Computed values

## LuSi in Cmcm, orthorhombic, silicon-on-lutetium antisite (Si_Lu)
PBEsol + dilute-defect thermodynamics results
remark: not checked against measurements
effective (Arrhenius) formation energy at 300 °C (stoichiometric crystal): 2.55 eV
effective (Arrhenius) formation energy at 300 °C (0.2 at.% excess Lu): 7.09 eV
effective (Arrhenius) formation energy at 300 °C (0.2 at.% excess Si): 0.00 eV

## Al₃Ti in I4/mmm, tetragonal, aluminum vacancy defect (Vac_Al), Wyckoff multiplicity 2, site symmetry 4/mmm, D0_22 structure
PBEsol + dilute-defect thermodynamics results
remark: the same calculation in r2SCAN missed its lab check on diffusion in compounds
effective (Arrhenius) formation energy at 300 °C (stoichiometric crystal): 2.37 eV
effective (Arrhenius) formation energy at 300 °C (0.2 at.% excess Al): 2.69 eV
effective (Arrhenius) formation energy at 300 °C (0.2 at.% excess Ti): 2.05 eV